Task: estimate the r2SCAN result for Ti at the coincidence interface of Mo(110) with Ti-terminated TiN(111) (one solute atom per 0.98 nm², matched at 14:13 surface cells, rotated by 0.8°, TiN strained by 0.2% and -2.7%) (remark: not checked against measurements; an idealized interface, with no sites tried inside the TiN).
Answer: free-surface segregation energy of a substitutional solute in bulk molybdenum, segregated to the TiN fracture surface (negative if bound) 1.39 eV

Q: What does r2SCAN give for an O atom (bonded to 2 In and 1 Ga; 3.94 Å from the defect) at an O vacancy (charge 0; the missing O was bonded to 2 In and 1 Zn; nearest metals In at 1.8 Å, In at 1.8 Å, Zn at 2.9 Å, Zn at 3.4 Å and Ga at 3.6 Å) in InGaZnO4 with an amorphous structure (remark: not checked against measurements; a learned potential made the glass; with the core hole its sign may differ)?
A: The initial-state O 1s core-level binding energy shift relative to the O average in the defect-free film is 0.01 eV and the initial-state chemical shift of the O 1s XPS binding energy from the same atom's defect-free value is 0.08 eV.